Computed values

optB88-vdW//rev-vdW-DF2 run on the reaction WOCl4* + Zn* → WOCl3* + ZnCl* on W(110) (remark: this method puts whole depositions too far uphill) finished: energy change of the surface reaction, each species adsorbed on its own = -0.76 eV
rev-vdW-DF2 run on decomposition of surface-bound Mo(OH)Cl4 to surface-bound MoCl4 and OH on silicon-terminated tetragonal MoSi2(112) (remark: this method puts whole depositions too far uphill) finished: energy change of the surface reaction, each species adsorbed on its own = -0.25 eV
RPBE//rev-vdW-DF2 run on surface step CCN(ads) → CN(ads) + C(ads) on C54-phase TiSi2(111) with Si termination (remark: not checked against measurements; the surface itself rearranges) finished: energy change of the surface reaction, each species adsorbed on its own = 0.51 eV
optB88-vdW//rev-vdW-DF2 run on reaction Ru(Me-amd)2* → Ru(CH3NC(CH3)NCH2)(Me-amd)* + H* on Ru(10-11), Me-amd: N,N'-dimethylacetamidinate (remark: this method puts whole depositions too far uphill) finished: energy change of the surface reaction, each species adsorbed on its own = -0.24 eV
optB88-vdW//r2SCAN+rVV10 run on bare Mo(110), reaction MoCl5 → MoCl4* + Cl* at a full inhibitor layer of p-toluidine (bound by toluidine → C7H8N* + ½ H2; 2.0 per nm²), 1.54 nm² cell (remark: not checked against measurements; the inhibitors move aside, over an unknown barrier) finished: ΔEr for forming the adsorbed products from the non-interacting reactants = -2.51 eV
r2SCAN+rVV10//rev-vdW-DF2 run on the reaction CpH* → (Cp)* + H* on Si-terminated CoSi2(111) (remark: not checked against measurements) finished: energy change of the surface reaction, each species adsorbed on its own = 0.03 eV
r2SCAN+rVV10//rev-vdW-DF2 run on the reaction cyclo[C(CH2CH3)(O)CHCHCHCH]* → (EtCp)* + O* on Ir(211) (remark: not checked against measurements) finished: energy change of the surface reaction, each species adsorbed on its own = -0.99 eV
rev-vdW-DF2//r2SCAN+rVV10 run on H-passivated Ge0.875Sn0.125(001)-(2×1) strained to the Ge lattice constant (−1.9%), reaction H* + H* → H2(g) (recombinative desorption) at neighbouring atoms of two dimers in one row (Ge-H and Ge-H), 2.56 nm² supercell (remark: not checked against measurements; one random arrangement of the alloy) finished: reaction energy ΔEr to the isolated products = 1.01 eV, E_rxn, adsorbed final state, no desorption = 0.95 eV, desorption energy of the gaseous product = 0.06 eV
r2SCAN+rVV10//rev-vdW-DF2 run on reaction AlCpCl* → AlCl* + (Cp)* on Al-terminated Al3Ta(110) (remark: this method puts whole depositions too far uphill) finished: energy change of the surface reaction, each species adsorbed on its own = 0.64 eV
r2SCAN+rVV10//rev-vdW-DF2 run on dissociation of adsorbed AlHCl2 into adsorbed AlHCl and Cl on Co(0001) (remark: this method puts whole depositions too far uphill; a bond is so stretched that an adsorbate may be little more than its pieces) finished: energy change of the surface reaction, each species adsorbed on its own = -0.06 eV
optB88-vdW//r2SCAN+rVV10 run on amorphous Al2O3 with 7.2 OH per nm², reaction [C2H3O2]* + Mo(cht)(CO)3 → [C2H3O2]Mo(cht)(CO)2* + CO (Mo(cht)(CO)3 = tricarbonyl(cycloheptatriene)molybdenum) at a full inhibitor layer of acetic acid (bound by AcOH + OH* → C2H3O2* + H2O; 5.4 per nm²), less one molecule per cell,, 1.11 nm² cell (remark: not checked against measurements; one patch of a glass that a learned potential made; the reference layer relaxed to a lower form; the slab has a lower form) finished: ΔEr for forming the adsorbed products from the non-interacting reactants = 0.15 eV, reaction energy from the separated reactants to the separated products = 0.52 eV
RPBE//rev-vdW-DF2 run on *SiH2N(CH3)2 → *N(CH3)2 + *SiH2 on the Si-terminated (111) facet of NiSi2 (remark: not checked against measurements) finished: energy change of the surface reaction, each species adsorbed on its own = -0.12 eV